Task: estimate the r²SCAN result for rock-salt InSe (Fm-3m) (remark: has imaginary modes).
Answer: lowest phonon frequency ω_min (imaginary shown as negative) -24 1/cm and maximum phonon frequency 139 1/cm

Task: estimate the r²SCAN result for RhCu3F8 (C222, no. 21) (remark: has imaginary modes).
Answer: lowest phonon frequency ω_min (imaginary shown as negative) -109 1/cm

Task: estimate the r²SCAN result for BaSr(SO4)2 (P-3m1) (remark: has imaginary modes).
Answer: lowest phonon frequency ω_min (imaginary shown as negative) -31 1/cm, maximum phonon frequency 1203 1/cm and highest zone-center longitudinal optical phonon frequency 1198 1/cm

Q: What does r²SCAN give for AgInSe2O8 (R-3, no. 148) (remark: has imaginary modes)?
A: The lowest phonon frequency ω_min (imaginary shown as negative) is -28 1/cm, the maximum phonon frequency is 960 1/cm and the highest zone-center longitudinal optical phonon frequency is 960 1/cm.